DFT results

- OH adsorbed on the Mo(110) surface with 2.3 preadsorbed EtCp ligands per nm², lateral cell area: 1.75 nm²: optB88-vdW//rev-vdW-DF2 (remark: the same calculation in rev-vdW-DF2 missed its lab check on clean surfaces) formation energy relative to H2O(g) and H2(g) -1.24 eV
- amorphous In-Ga mixed oxide with a molar In-to-Ga ratio of 3:1, O atom (neighbours Ga at 1.87 Å (which has 5 O), Ga at 1.92 Å (4 O), In at 2.33 Å (6 O), In at 2.45 Å (6 O); 1.84 Å from the defect) at an O vacancy (charge +2; the missing O was bonded to 3 In and 1 Ga; nearest metals In at 2.1 Å, Ga at 2.4 Å, In at 2.5 Å, In at 2.7 Å and Ga at 3.3 Å), 1 eV line broadening, absolute energy scale set by the measured peak of ZnO: LAK with a full core hole on r²SCAN geometries (remark: such values missed their lab check; a learned potential made the glass) photon energy at which the O K-edge absorption cross section first reaches 0.25 Mb 531.94 eV, O K-edge absorption centroid position in the 528–548 eV window 538.75 eV, energy of the 1st of 3 peaks in the oxygen K-edge X-ray absorption spectrum 533.8 eV, O K-edge absorption peak energy (2nd of 3 peaks) 539.2 eV, position of the 3rd of 3 oxygen K-edge X-ray absorption peaks 542.5 eV
- amorphous phase of In-Ga-Zn-O with 2:1:1 cation stoichiometry, O atom (bonded to 1 In, 1 Ga and 2 Zn; 3.10 Å from the defect) at an O vacancy (charge +2; the missing O was bonded to 1 In, 2 Ga and 1 Zn; nearest metals Ga at 2.1 Å, Ga at 2.3 Å, In at 2.7 Å, Ga at 3.0 Å and Zn at 3.0 Å): HSE06 on r²SCAN geometries (remark: such values missed their lab check; a learned potential made the glass; includes a lasting rearrangement of the glass) electric quadrupole coupling constant C_Q of the O-17 nucleus -3.20 MHz
- TiC (titanium carbide) [#225], vacancy-mediated migration of Na, substitutional on the Ti site, paired with a Ti vacancy, chemical potentials limited by the elemental phases or spontaneous vacancy formation, competing compounds neglected: RPBE on r²SCAN geometries (remark: the same calculation in r2SCAN missed its lab check; a lower path may be missing; diffusion in real samples may be far faster) activation energy of diffusion with equilibrium vacancies, Ti-rich 6.02 eV, activation energy of diffusion with equilibrium vacancies, C-rich 5.52 eV
- reaction Ti(N(CH3)2)4* → Ti(CH3NCH2)(N(CH3)2)3* + H* on Si-terminated C54-TiSi2(111) precovered with 8.8 Cl per nm², lateral cell area: 1.82 nm²: r²SCAN+rVV10//rev-vdW-DF2 (remark: the same calculation in rev-vdW-DF2 missed its lab check on clean surfaces' barriers; the layer has a lower arrangement that the search missed; the surface itself rearranges; the layer rearranges into a higher form than its reference, and a lower one may exist; may include a further rebuilding of the surface; the clean surface was searched harder than the layer; it binds differently on the clean surface) TS energy shift, covered minus clean surface, gas-referenced 1.29 eV
- hydroxylated alpha-Al2O3 (0001) carrying 15.3 × 10¹⁴ bridging OH/cm², band of the O-H stretch of OH bonded to two Al (the higher in wavenumber of 2 such; 3 modes per cell) at the reacting site before the step Ru(dmbd)(CO)3 → Ru(dmbd)(CO)2* + CO (dmbd = 2,3-dimethylbutadiene), A_cell = 1.4 nm²: r²SCAN+rVV10 (remark: not checked against measurements) per-cell infrared absorption intensity for light polarized normal to the surface 38 km/mol
- β-Ga2O3 [#12], substitutional vanadium impurity at the Ga site, on Ga bonded to 4 O at 1.84 Å on average, magnetization 0 μB per cell at charge +2 and 1 μB per cell at charge +1, not the lowest-energy form at charge +1: HSE06 (remark: such values missed their lab check) PL band width W(0 K) for electron capture by the +2 state 0.63 eV
- α-quartz SiO2 [P3221], Mg on Si's site next to S on O's site, charge -1, spin 1/2, about C1 symmetry, nucleus: Mg with 3 O at 1.83 to 1.89 Å and 1 S at 2.53 Å, part of the defect, 2.53 Å from the atom with the most spin: HSE06 CQ(²⁵Mg) 27.1 MHz, quadrupole asymmetry parameter 0.42, site spin magnetisation (Voronoi-cell integration) -0.003 electrons, local s-channel spin population (PAW-sphere projection) -0.001 electrons, PAW-sphere p spin population of the atom -0.001 electrons